DFT results

Compound & Symmetry & Case & Theory & Remark & Result \\
\hline
Cd-doped InSb (F-43m, 4.5×10²⁰ cm⁻³, 3.12% of In sites substituted) & - & periodically repeated neutral dopants, r2SCAN+rVV10 lattice constants of the pristine host, site symmetry -43m & r2SCAN & not checked against measurements & mean Cd nearest-neighbour bond length 2.790 angstrom; Cd offset from the regular lattice position 0.00 angstrom; avg. NN bond length of the replaced host atom (undoped) 2.824 angstrom \\
titania (TiO$_{2}$) & I4$_{1}$/amd & anatase, shear system (010)[100], all other stress components zero & RPBE & the same calculation in r2SCAN missed its lab check; in r2SCAN an instability sets in before the peak & theoretical strength in shear τ$_{th}$ (first local maximum of the Cauchy stress) 16.9 GPa \\
Ir substituting for one Mo atom in the outermost plane of stepped Mo(321) & - & - & RPBE on rescaled rev-vdW-DF2 geometries & the same calculation in rev-vdW-DF2 missed its lab check on pure metals & reaction energy ΔE for host + Ir(s) → Ir-substituted host + Mo(s) -0.77 eV; seg. energy (ref. like site at depth 4.0 Å, negative favors this site) -1.01 eV \\
β-Si$_{3}$N$_{4}$(0001) surface with 6.0 NH$_{2}$ and 6.0 NH groups per nm² & - & N atom (in Cl5H5HfN3Si2; bonded to H, Si and Hf) of the adsorbed product of the step Hf-N-H* + Si2Cl6 → Hf-N-Si(SiCl3)Cl2* + HCl (earlier: HfCl4 binds at N-H and loses Cl as HCl, then NH3 replaces the grafted group's Cl with NH2, releasing HCl (three times); SiCl3 = trichlorosilyl), adsorption density 0.67 nm⁻² & PBEsol ΔSCF on r²SCAN+rVV10 geometries & not checked against measurements; the product may have lower forms & N 1s BE shift from N with 3 bonded H neighbors in NH$_{3}$ vapor -5.21 eV \\
Cu & Fm-3m & randomly placed Ge atoms on Cu sites, 5.8 per 100 lattice sites, atoms at rest, averaged over directions & LDA + Kubo-Greenwood on PBEsol geometries & - & electrical resistivity in the T → 0 limit 14.3 μΩ·cm; residual resistivity per unit defect concentration 2.5 μΩ cm per % of sites \\
Mo(110)/a-Al$_{2}$O$_{3}$/Mo(110) stack with 6.2 extra O atoms per nm² & - & O atom (bonded to 3 Al at 1.74 to 1.93 Å; 2.8 Å from the defect's centre; 3.1 Å into the amorphous Al2O3 from the electrode's outer plane) at H on O's site (1.0 Å outside the electrode's outer plane) in a stack & LAK ΔSCF on r²SCAN geometries & atoms' shifts narrowly missed their lab check; one small model of the interface; the stack has a lower, rebuilt form; the shift's zero is unsure by a few tenths of an eV & O 1s binding energy minus its average over sites 3 to 5.5 Å from the metal in amorphous Al$_{2}$O$_{3}$ without the defect -0.59 eV \\
cyclo[C(CH$_{3}$)(SiI$_{3}$)CHCHCHCH]* splitting into cyclo[C(CH$_{3}$)(SiI$_{2}$)CHCHCHCH]* and I* on Si-terminated HfSi(210) (lattice axes b < c < a) & - & - & RPBE//rev-vdW-DF2 & the barrier may be too low, as DFT didn't follow the whole path; it probably has a faster way to split; the top lies below the separated reactants or products & transition-state level on the energy profile, with the gas-phase reactant as zero -0.12 eV \\
reaction Ni(CH2CHCH2)(Cp)* + H* → Ni(Cp)* + CH3CHCH2* on Al/Ni-terminated NiAl(110) precovered with 10.7 H per nm² & - & 0.94 nm² surface supercell & harmonic transition-state theory on optB88-vdW//rev-vdW-DF2 & the same calculation in rev-vdW-DF2 missed its lab check on clean surfaces' barriers; the path may rise further; only an estimate, as no saddle converged; may be too fast, as any rise to the separated fragments isn't counted & lg(k$_{f}$/s⁻¹) at 200 °C, site-normalised, unit coverages 9.3; lg(k$_{f}$/s⁻¹) at 300 °C, site-normalised, unit coverages 9.8; lg(k$_{f}$/s⁻¹) at 400 °C, site-normalised, unit coverages 10.1 \\
tungsten (W) & Im$\bar{3}$m & kink in the [1$\bar{1}$1]-directed step bounding the (110) terrace, averaged over tungsten atoms having 8 neighbors within a 3.28 Å radius, from high-index (17 14 $\bar{5}$) without reconstruction, 11.8 Å between kinks, terraces of width 9.2 Å & PBEsol & - & outward displacement from the bulk position normal to the vicinal surface -0.18 angstrom; mean signed deviation of bond lengths from their bulk values -2.8 %; centre of gravity of the occupied d states referenced to the Fermi energy -2.27 eV \\
homogeneous gas reaction of RuH$_{2}$(PF$_{3}$)$_{3}$ with N$_{2}$O yielding RuH$_{2}$(O)(PF$_{3}$)$_{3}$ and N$_{2}$ by transfer of an oxygen atom & - & - & PBE0-D3(BJ)//ωB97X-D3(BJ) & the same calculation in ωB97M-V missed its lab check on activation energies; a far lower saddle may exist & TS enthalpy at 298 K vs. separated reactants (triplet path, step 1 of 2) 178.4 kJ mol⁻¹ \\
4H-silicon carbide & P6$_{3}$mc & titanium–nitrogen complex ($\mathrm{Ti_{Si}}$–$\mathrm{N_{i}}$), 4H polytype, charge 0, spin 1/2, on the quasi-cubic site of Si, about Cs symmetry, nucleus: N with 1 C at 1.34 Å, 1 Si at 1.67 Å and 1 Ti at 1.92 Å, part of the defect and with the most spin & HSE06 & - & ¹⁴N A-tensor eigenvalue of smallest magnitude -5.35 MHz; nitrogen-14 hyperfine interaction tensor eigenvalue with the middle absolute value -6.79 MHz; ¹⁴N HFC tensor principal value of greatest magnitude 75.6 MHz; core spin-polarisation contribution to the ¹⁴N Fermi contact term -27.8 MHz \\
InAl7N8 & Cm & interstitial O, an ordered alloy, with the pure elements as reservoirs & rev-vdW-DF2 with HSE06 band edges & a lower state may be missing; not checked against measurements & midgap formation energy 0.50 eV \\
the reaction Cu(Me-amd)* → Cu* + Me-amd* on Al-terminated θ-CuAl2(001) precovered with 6.8 CH3 per nm² & - & 1.46 nm² cell, Me-amd: N,N'-dimethylacetamidinate & harmonic transition-state theory on optB88-vdW//rev-vdW-DF2 & the same calculation in rev-vdW-DF2 missed its lab check on clean surfaces' barriers; the saddle has no imaginary mode on a rigid slab; the surface itself rearranges; the layer rearranges into a higher form than its reference, and a lower one may exist; may be too fast, as any rise to the separated fragments isn't counted & log10 γ (reaction probability per gas-phase collision with the surface, no blocking by the layer, 300 °C) 0.0 \\
the reaction Al(N(CH3)2)2(CH3)* → Al(N(CH3)2)(CH3)* + N(CH3)2* on Al-terminated Al3Ti(110) precovered with 8.6 C per nm² & - & 1.4 nm² cell & harmonic transition-state theory on RPBE//rev-vdW-DF2 & the layer has a lower arrangement that the search missed; the surface itself rearranges; counts from the reactant's rearranged layer; may include a further rebuilding of the surface; any barrier to entering the layer is left out & log10 γ (reaction probability per gas-phase collision with the surface, no blocking by the layer, 300 °C) 0.0 \\
SrF2(111) & - & ligand transfer F* + AlCl(CH3)2 → CH3* + AlFCl(CH3), which hands CH3 to a top Sr atom (originally bonded to 7 F), 1.29 nm² cell & transition-state theory on rev-vdW-DF2//r²SCAN+rVV10 & r2SCAN+rVV10 missed its lab check on barriers; a higher saddle may lie on the way; the products lie above the transition state & log10 of the rate in s⁻¹ at which a free site reacts over the barrier with the gas at 1 Torr, 350 °C -7.2; log10(k/s⁻¹) from the adsorbed state at 150 °C -15.8; log10(k/s⁻¹) from the adsorbed state at 250 °C -10.4; log10(k/s⁻¹) from the adsorbed state at 350 °C -6.7 \\
SiO2 on the polar faces of 4H-SiC & - & Si atom (bonded to 3 O at 1.58 to 1.59 Å and 1 F at 1.69 Å; bonded to the added F; 2.6 Å into the amorphous SiO2 from the interface at the Si face (0001) of 4H-SiC) at an O vacancy with added F (charge +1; 0.9 Å into the amorphous SiO2 from the interface at the Si face (0001) of 4H-SiC) in a stack & HSE06 & one small model of the interface & net charge on Si from ground-state IAO population analysis 1.88 e \\